Computed values

When AlNbO4 [I41md, no. 109] (strained +1.5% in shear between [001] and [100]) is calculated with WC, the calculated direct band gap is 2.152 eV. When SrMn2P2 [Fmmm, no. 69] is calculated with DFT (r2SCAN), the magnetic moment is 0.84 μB per atom. We ran DFT (r2SCAN) on Cd6HgSe3Te4 [R3m, no. 160] and found that its lowest ω_opt(Γ) (< 0 if imaginary) is 15.09 cm⁻¹. We ran DFT (r2SCAN) on Ca2NI [P63/mmc] (+3% biaxial strain in the (10-10) plane) and found that its elastic strain energy is 13.76 meV atom⁻¹ and its avg. in-plane stress (+ = tension) is 3.056 GPa.